Calculated properties

At the MS0 level, tetragonal ScHfZnCd intermetallic (space group P4mm, #99) shows a calculated band-gap energy of 0.00 eV.
According to PBEsol, cubic rubidium lead zinc fluoride Rb₂PbZnF₆ (space group Fm-3m, #225) (pressure: 2.5 GPa) has a calculated band-gap energy of 3.79 eV.
At the DD-RSH-CAM level, monoclinic magnesium hafnium zirconium nitride Mg₃HfZr₂N₆ (space group C2/m, #12) shows a calculated band-gap energy of 2.37 eV.
According to LAK, Hf4PdCu (space group P4/mmm) has a calculated band-gap energy of 0.00 eV.
At the r2SCAN-L level, tetragonal LaTiPt₂Al intermetallic (space group I-4m2, #119) shows a calculated band-gap energy of 0.00 eV.
According to r2SCAN, Cu2CoSnS4 (space group I-42m) (remark: not the ground state) has a calculated band-gap energy of 0.25 eV.
At the LDA level, monoclinic barium cadmium oxide Ba₂CdO₃ (space group C2/c, #15) shows a calculated band-gap energy of 1.98 eV.
According to PBEsol, stannite-type CuMn₂InSe₄ (-2.25% biaxial strain parallel to (001), zero out-of-plane strain) has a calculated band-gap energy of 0.89 eV.
According to HISS, Ca2YZn3 (space group P4/mmm) has a calculated band-gap energy of 0.00 eV.
At the AM05 level, orthorhombic AgC₂N₃ (space group Pnma, #62) shows a calculated band-gap energy of 3.58 eV.
As measured, unstrained NbAl3 (phase not stated) has a band gap of 0 eV (metallic, no gap). According to HSE06, D022 NbAl₃ (uniaxial ε_[100] = -1.5%, ε⊥ = 0) has a calculated band-gap energy of 0.00 eV.
According to optPBE-vdW, InGa3Te2S2 (space group P3m1) (+3.38% shear strain between [1-100] and [11-20]) has a calculated band-gap energy of 0.00 eV.
At the HSE12s level, rhombohedral indium gallium antimonide InGa₇Sb₈ (space group R3m, #160) shows a calculated band-gap energy of 0.54 eV.
At the PBEsol level, monoclinic barium molybdenum oxide Ba₃MoO₆ (space group C2/m, #12) (+1.5% biaxial strain parallel to (001), zero out-of-plane strain) shows a calculated band-gap energy of 1.97 eV.
At the M08-SO level, monoclinic gallium chloride GaCl (space group C2/m, #12) shows a calculated band-gap energy of 2.52 eV.
According to HISS+SOC, TlAlPAs (space group Cm) has a calculated band-gap energy of 1.17 eV.